Task: estimate the r2SCAN+rVV10 result for a two-dimensional crystal of aluminum chloride (AlCl3) in C2/m, No. 12 (N = 2 layers).
Answer: ionization potential 8.2 eV

Task: estimate the HSE06@PBE result for a sheet of BiSbTe3 in C2/m (2 layers).
Answer: ionization potential 4.9 eV

Task: estimate the PBE0@PBE result for a two-dimensional crystal of Sb2Se2Te in R3m, No. 160 (1 monolayer) (remark: doubtful).
Answer: ionization potential 6.0 eV

Q: What does DFT (LDA) give for the (11-20) surface of Hg2PBr in R3m (4.3 Å film)?
A: The ionization potential is 6.0 eV.

Task: estimate the PBE+U result for TiGe2O6 (001) in C2, No. 5 (5.9 Å slab).
Answer: ionization potential 7.7 eV

Q: What does HSE06@PBE give for CdZn2S2Se (11-20) in P3m1, No. 156 (5.9 Å slab)?
A: The ionization potential is 6.6 eV.

Task: estimate the DFT (LDA) result for Pb2SnSSe2 (11-20) in P3m1, No. 156 (4.3 Å slab).
Answer: ionization potential 5.0 eV

Task: estimate the DFT-PBE result for BaCdSbF (100) in P4/nmm, No. 129 (7.0 Å slab).
Answer: ionization potential 3.2 eV

Q: What does rev-vdW-DF2 give for a two-dimensional crystal of GeBi2Te4 in R-3m, No. 166 (N = 2 layers)?
A: The ionization potential is 5.0 eV.

Q: What does DFT-PBEsol give for a (100) slab of zirconia (ZrO2) in Pca2_1, No. 29 (7.9 Å slab)?
A: The ionization potential is 7.3 eV.

Task: estimate the DFT-PBEsol result for the (110) surface of ScInN2 in P4/mmm (9.1 Å film).
Answer: ionization potential 3.9 eV

Q: What does PBE+D3(BJ) give for the (110) surface of zinc-blende GaAs in F-43m (10.2 Å film)?
A: The ionization potential is 4.9 eV.
When the (110) surface of GaAs (F-43m) is measured, the ionisation energy is 5.47 eV ((110) face, 300 K, photoelectric threshold).

Task: estimate the r2SCAN+D3(BJ) result for a two-dimensional crystal of SnGeBi4Se8 in Cm, No. 8 (1 monolayer) (remark: doubtful).
Answer: ionization potential 5.8 eV

Task: estimate the DFT-PBE result for a (11-20) film of CsKBr2 (about 7 Å thick, with Tl for the outermost Cs).
Answer: ionization potential 5.7 eV

Task: estimate the rSCAN result for a sheet of TiPt2S2Se4 (remark: doubtful).
Answer: ionization potential 5.9 eV

Task: estimate the SCAN result for wurtzite boron phosphide (10-10) (13.8 Å slab).
Answer: ionization potential 5.2 eV

Q: What does DFT-HSE06 give for the (110) surface of zinc-blende AlAs in F-43m (14.1 Å film)?
A: The ionization potential is 5.8 eV.
As measured, AlAs (F-43m) has an ionisation energy of 6 eV.

Q: What does DFT-HSE06 give for GaAlNP (11-20) in P3m1, No. 156 (7.0 Å slab)?
A: The ionization potential is 5.8 eV.

Q: What does DFT (LDA) give for a two-dimensional crystal of Bi3SbTe6 in Cm, No. 8 (N = 3 layers) (remark: doubtful)?
A: The ionization potential is 5.2 eV.

Task: estimate the DFT-PBEsol result for wurtzite lithium bromide (10-10) in P6_3mc, No. 186 (7.2 Å slab).
Answer: ionization potential 7.1 eV

Task: estimate the DFT-PBEsol result for InAlPAs (11-20) in R3m, No. 160 (8.2 Å slab).
Answer: ionization potential 5.3 eV

Task: estimate the HSE06@PBE result for a (110) slab of silver indium telluride (AgInTe2) in I-42d, No. 122 (6.8 Å slab).
Answer: ionization potential 5.7 eV

Task: estimate the DFT-PBE result for Ga2NP (100) in Pmn2_1, No. 31 (5.2 Å slab).
Answer: ionization potential 5.4 eV

Task: estimate the HSE06@PBE result for InGa4P5 (100) in Imm2, No. 44 (7.9 Å slab).
Answer: ionization potential 5.8 eV